Computed values

r2SCAN meta-GGA predicts that the (110) surface of CdGeN2 [I-42d] has an ionization potential of 5.8 eV.
r2SCAN meta-GGA gives wurtzite CuI(11-20) an ionization potential of 4.9 eV. In the lab, CuI (F-43m) shows an ionisation energy of 5.2 eV.
r2SCAN+rVV10 predicts that monoclinic Ga<sub>2</sub>Te<sub>3</sub>(010) [Cc] has an ionization potential of 5.1 eV.
r2SCAN meta-GGA gives orthorhombic LaCaGe<sub>3</sub>(011) [Fddd] an ionization potential of 3.6 eV.
r2SCAN+rVV10 predicts that trigonal CaSr<sub>2</sub>F<sub>6</sub>(0001) [P-3m1] has an ionization potential of 8.2 eV.
r2SCAN meta-GGA gives monoclinic Hf<sub>2</sub>MgCaN<sub>4</sub>(121) [P2/c] an ionization potential of 3.7 eV.
r2SCAN meta-GGA gives the (110) surface of ZnSb2O6 [P42/mnm] an ionization potential of 7.6 eV.
r2SCAN+rVV10 gives monoclinic Sn<sub>2</sub>TeSe(100) [P2<sub>1</sub>/c] an ionization potential of 4.5 eV.
r2SCAN meta-GGA predicts that beta-NaFeO2-type MgSiN<sub>2</sub>(100) has an ionization potential of 4.9 eV.
r2SCAN meta-GGA predicts that monoclinic OsSi<sub>2</sub>P<sub>4</sub>(010) [Cc] has an ionization potential of 4.9 eV.
r2SCAN meta-GGA predicts that the (0001) surface of CsKSn2O3 [R-3m] has an ionization potential of 2.7 eV.
r2SCAN meta-GGA gives orthorhombic MoCu<sub>2</sub>O<sub>4</sub>(001) [Fddd] an ionization potential of 5.5 eV.
r2SCAN meta-GGA predicts that M'-type TaLuO<sub>4</sub>(010) has an ionization potential of 8.0 eV.
r2SCAN+rVV10 predicts that the (011) surface of Mg3(BO3)2 [Pnnm] has an ionization potential of 6.6 eV.
r2SCAN+rVV10 predicts that layered monoclinic GeS<sub>2</sub>(001) has an ionization potential of 6.7 eV.
r2SCAN meta-GGA predicts that rhombohedral ZrTh<sub>3</sub>O<sub>8</sub>(10-14) [R-3m] has an ionization potential of 5.9 eV.
r2SCAN+rVV10 gives tetragonal AgRbF<sub>4</sub>(100) [I4/mcm] an ionization potential of 8.3 eV.
r2SCAN+rVV10 gives orthorhombic Zn<sub>2</sub>BiLi<sub>3</sub>O<sub>6</sub>(011) [Fddd] an ionization potential of 6.4 eV.
r2SCAN meta-GGA predicts that α-quartz SiO<sub>2</sub>(10-11) [P3<sub>1</sub>21] has an ionization potential of 8.3 eV. As measured, SiO2 (amorphous) has an ionisation energy of 9.4 eV.
r2SCAN+rVV10 gives orthorhombic ZnLi<sub>2</sub>Se<sub>2</sub>(010) [Pmm2] an ionization potential of 4.5 eV.
r2SCAN meta-GGA predicts that monoclinic Be<sub>3</sub>Zn<sub>24</sub>S<sub>26</sub>(010) [Cm] has an ionization potential of 5.6 eV.
r2SCAN+rVV10 gives cubic BiK<sub>2</sub>RbSe<sub>3</sub>(100) [P2<sub>1</sub>3] an ionization potential of 4.4 eV.
r2SCAN+rVV10 gives trigonal AlAgP<sub>2</sub>S<sub>6</sub>(0001) [P-31c] an ionization potential of 6.1 eV.
r2SCAN+rVV10 gives rhombohedral InAuO<sub>2</sub>(01-12) [R-3m] an ionization potential of 5.2 eV.